First-principles data

Task: estimate the transition-state theory on optB88-vdW//r2SCAN+rVV10 result for the reaction O-H* + Mo(cht)(CO)3 → O-Mo(CO)3(cht·H)* (Mo(cht)(CO)3 = tricarbonyl(cycloheptatriene)molybdenum) on TiN(111) with a full monolayer of O at the next-layer N lattice sites and 1/3 ML H bonded to O (surface cell area 0.93 nm², p = 10 Pa) (remark: r2SCAN+rVV10 missed its lab check on sticking probabilities; a higher saddle may lie on the way; a lower path may exist; a structure isn't fully relaxed; crowded by its periodic images).
Answer: log10 of the rate constant of the reverse reaction in s⁻¹ at 250 °C 4.8

Task: estimate the r2SCAN+rVV10 result for an inhibitor layer of butanethiol (bound by BuSH + OH* → C4H9S* + H2O) on hydroxylated m-HfO₂(1̄11) (2.3 terminal OH/nm², 2.3 bridging OH/nm²) (lateral cell area 1.31 nm², 0.8 molecules per square nanometre).
Answer: fraction of the surface shadowed by the molecules' van der Waals spheres 0.25, maximum pinhole diameter 8.1 angstrom and mean molecular height above the surface, measured to the topmost atom 3.0 angstrom

Task: estimate the r2SCAN+rVV10 result for trimethylgallium adsorbed on a full inhibitor layer of (dimethylamino)trimethylsilane (bound by SiMe3(NMe2) + H* → SiC3H9* + C2H7N; 2.8 per nm²), less one molecule per cell, on a-SiO₂ (4.1 OH/nm²) (A = 1.45 nm² per cell) (remark: not checked against measurements; one patch of a glass that a learned potential made; the slab has a lower form).
Answer: molecular adsorption energy (negative if bound) -0.65 eV

Task: estimate the rev-vdW-DF2//r2SCAN+rVV10 result for the reaction O-[C6H12BO2]* + MoO2Cl2 → O-MoO2Cl* + [C6H12BO2]Cl at a full inhibitor layer of pinacolborane (bound by HBpin + H* → BC6H12O2* + H2; 2.7 per nm²) on a-Al₂O₃ (7.2 OH/nm²) (A = 1.11 nm² per cell) (remark: not checked against measurements; one patch of a glass that a learned potential made; the slab has a lower form).
Answer: reaction energy before product desorption, relative to the separated reactants 0.17 eV and reaction energy from the separated reactants to the separated products 0.53 eV

Task: estimate the r2SCAN+rVV10 result for the reaction C6H17N2Si* + H2O → SiMe2(NMe2)2 + OH* at a full inhibitor layer of bis(dimethylamino)dimethylsilane (bound by SiMe2(NMe2)2 → SiC6H17N2* + ½ H2; 1.2 per nm²) on bare platinum(111) (A = 1.67 nm² per cell).
Answer: H–C separation at the saddle point for the bond that forms 1.31 angstrom, dTS(O–H) of the bond cleaved in the reaction 1.48 angstrom, dTS(C–Pt) of the bond cleaved in the reaction 2.31 angstrom, shorter of the two scissile nitrogen–platinum bond distances at the transition state 2.21 angstrom, longer of the two scissile N–Pt bond lengths in the TS geometry 2.22 angstrom and TS imaginary frequency (lower bound) 1120 cm⁻¹

Q: What does r2SCAN+rVV10 give for the reaction Hf(NEtMe)4 → Hf(NEtMe)3* + NEtMe* (Hf(NEtMe)4 = tetrakis(ethylmethylamido)hafnium) on Ru(0001), with a full layer of H in fcc hollows (1.01 nm² cell) (remark: crowded by its periodic images)?
A: The dTS(Hf–N) of the bond cleaved in the reaction is 3.19 angstrom and the TS imaginary frequency (lower bound) is 17 cm⁻¹.

Q: What does transition-state theory on optB88-vdW//r2SCAN+rVV10 give for the reaction [C6H5N]H* + Si(NCO)4 → [C6H5N]Si(NCO)3* + HNCO at a full inhibitor layer of aniline (bound by aniline → C6H6N* + ½ H2; 2.6 per nm²) on bare molybdenum(110) (surface cell area 1.54 nm², p = 10 Pa) (remark: not checked against measurements; a higher saddle may lie on the way; no saddle was found; the products lie above the transition state; with estimated vibrations)?
A: The lg of the reactive collision probability at the surface at 250 °C is -11.0.

Task: estimate the transition-state theory on HSE06-D3(BJ)//r2SCAN+rVV10 result for MoCl5 adsorbed on a full inhibitor layer of phenol (bound by phenol → C6H5O* + H*; 1.7 per nm²) on amorphous Si₃N₄ with surface densities of 4.3 NH₂ and 4.3 NH per nm² (A = 1.16 nm² per cell) (remark: not checked against measurements; one patch of a glass that a learned potential made; the slab has a lower form; with estimated vibrations).
Answer: Arrhenius parameter Ea of molecular desorption at 400 °C 1.71 eV, log10 of the molecular desorption rate constant in s⁻¹ at 250 °C 2.7, log10 of the molecular desorption rate constant in s⁻¹ at 400 °C 6.4 and log10 of the molecular desorption rate constant in s⁻¹ at 550 °C 8.7

Task: estimate the r2SCAN+rVV10 result for the reaction MoOCl4 → MoOCl3* + Cl* on Ge(100)-(2×1) with H-Ge-Ge-H surface dimers (one H per dimer atom) (A = 1.28 nm² per cell) (remark: this method missed its lab check on barriers; the saddle may be that of another motion).
Answer: ΔE‡ relative to the separated reactants -0.08 eV

Task: estimate the r2SCAN+rVV10 result for the reaction HfCp2Me2 → Hf(C5H5)2Me* + Me* (HfCp2Me2 = bis(cyclopentadienyl)dimethylhafnium) at a full inhibitor layer of aniline (bound by aniline → C6H6N* + ½ H2; 2.7 per nm²), less one molecule per cell, on bare tungsten(110) (A = 1.48 nm² per cell) (remark: not checked against measurements; a lower path may exist).
Answer: ΔE‡ relative to the separated reactants -0.06 eV and barrier height measured from the adsorbed state 1.03 eV

Task: estimate the rev-vdW-DF2//r2SCAN+rVV10 result for the reaction CoCp(CO)2 → Co(C5H5)(CO)* + CO* (CoCp(CO)2 = dicarbonyl(cyclopentadienyl)cobalt) at a full inhibitor layer of butanethiol (bound by BuSH → C4H9S* + ½ H2; 6.1 per nm²), less one molecule per cell, on bare Cu(111) (1.48 nm² cell) (remark: not checked against measurements; the top may be a constrained point on the way into the layer).
Answer: ΔE‡ relative to the separated reactants 1.42 eV, barrier height measured from the adsorbed state 1.84 eV and change in transition-state energy on inhibition, inhibited minus uninhibited, most favourable site on each surface 2.02 eV

Q: What does transition-state theory on optB88-vdW//r2SCAN+rVV10 give for the reaction Ru(EtCp)2 → C14H17Ru* + H* (by C-H scission; Ru(EtCp)2 = bis(ethylcyclopentadienyl)ruthenium) on clean NiSi(010) (Pnma setting, b the shortest axis) (surface cell area 1.13 nm², p = 10 Pa) (remark: r2SCAN+rVV10 missed its lab check on sticking probabilities; a higher saddle may lie on the way; crowded by its periodic images; the adsorbed molecule has a nearly broken bond; the slab has a lower form; with estimated vibrations)?
A: The log10(k/s⁻¹) from the adsorbed state at 250 °C is 4.0.